First-principles data

[r2SCAN+rVV10] Ba3O in Cmme: r2SCAN+rVV10 work of adhesion Wad with Al(001) = 1.39 J/m2
[r2SCAN+rVV10] Pa3Al in I4/mmm: r2SCAN+rVV10 work of adhesion Wad with Al(001) = 2.86 J/m2, r2SCAN+rVV10 wetting ratio with Al(001) = 1.168